Lu7YO12 (I212121, No. 24) by DFT (r2SCAN) -> vibrational Helmholtz free energy at 50 K 58 meV atom⁻¹, vibrational Helmholtz free energy at 100 K 56 meV atom⁻¹, vibrational Helmholtz free energy at 200 K 46 meV atom⁻¹, vibrational Helmholtz free energy at 298 K 27 meV atom⁻¹, vibrational Helmholtz free energy at 600 K -67 meV atom⁻¹, vibrational Helmholtz free energy at 1000 K -249 meV atom⁻¹